Computed values

With DFT (PBE), we obtain for the (010) surface plane of MoGeSi in Cmmm, #65 (12.1 Å thick film) an electronic DOS in a window of about ±0.2 eV centered on the Fermi energy of 0.428 states/eV per atom.

With DFT (PBEsol), we obtain for the (010) surface plane of HfTa2Nb2C5 in Imm2, #44 (9.0 Å thick film) (remark: doubtful: the k-mesh, or the interpolation on it, may be too coarse) an electronic DOS in a window of about ±0.2 eV centered on the Fermi energy of 0.281 states/eV per atom.

Calculations on Li2FeNiO4 in I-4m2 with PW91 yield an electronic DOS in a window of about ±0.2 eV centered on the Fermi energy of 0.561 states/eV per atom, a spin polarisation near the Fermi level of -45.47 % and a maximum local spin moment of 2.886 μB.

Calculations on the (110) surface of B2 ScRu in Pm-3m (4.5 Å film) with DFT (PBEsol) yield an electronic DOS in a window of about ±0.2 eV centered on the Fermi energy of 1.693 states/eV per atom.

With PBE+D3(BJ), we obtain for ZrBr in R-3m (remark: doubtful) an electronic DOS in a window of about ±0.2 eV centered on the Fermi energy of 0.200 states/eV per atom.

With r2SCAN meta-GGA, we obtain for a sheet of ZrSeTe in P3m1 (1 layer) an electronic DOS in a window of about ±0.2 eV centered on the Fermi energy of 0.190 states/eV per atom.

Calculations on VSnS4 in P2/m, #10 with PBE+D3(BJ) yield an electronic DOS in a window of about ±0.2 eV centered on the Fermi energy of 0.444 states/eV per atom, a spin polarisation near the Fermi level of 58.92 % and a maximum local spin moment of 0.806 μB.

Calculations on a (110)-oriented slab of CuGaAl (approximately 8 Å thick, with Si on the outermost Al sites) with DFT (PBE) yield an electronic DOS in a window of about ±0.2 eV centered on the Fermi energy of 0.407 states/eV per atom.

With r2SCAN+rVV10, we obtain for a 2D form of alpha-argentic fluoride (1-layer-thick film) an electronic DOS in a window of about ±0.2 eV centered on the Fermi energy of 0.773 states/eV per atom.

With DFT (PBE), we obtain for L12 hafnium trialuminide an electronic DOS in a window of about ±0.2 eV centered on the Fermi energy of 0.445 states/eV per atom.

With DFT-LDA, we obtain for a (10-10)-oriented slab of zirconium(III) nitride (approximately 8 Å thick, with Ta on the outermost Zr sites) an electronic DOS in a window of about ±0.2 eV centered on the Fermi energy of 0.357 states/eV per atom.

Calculations on a (110)-oriented slab of CoFe (approximately 12 Å thick, with Ti on the outermost Fe sites) with DFT (PBEsol) yield an electronic DOS in a window of about ±0.2 eV centered on the Fermi energy of 0.917 states/eV per atom, a spin polarisation near the Fermi level of -32.73 % and a maximum local spin moment of 2.582 μB.